Computed values

- ScGe2InTe5 in P3m1: rVV10 (remark: without LO-TO splitting) highest zone-center phonon 217 cm⁻¹
- Zr3Nb2O10 in C2/m, #12: DFT (PBEsol) volume 10.5 Å³ per atom